First-principles data

Compound  Case  Theory  Remark  Coating thickness t (highest atom of the surface before coating to highest atom of the monolayer, H ignored) [Å]
pristine Cu(100)  ordered monolayer of the phosphonic acid C10H6F17O3P (R-PO(OH)2 → RPO3* + H2, R = 1H,1H,2H,2H-perfluorodecyl), Γ = 2.25 molecules nm⁻², 1/cell  rev-vdW-DF2  this kind of calculation missed its lab check  11.4
bare W(110)  ordered monolayer of the thiol C11H22S (R-SH → RS* + ½ H2, R = undec-10-enyl), 4.72 molecules per nm², 1 per cell  rev-vdW-DF2  this kind of calculation missed its lab check  13.6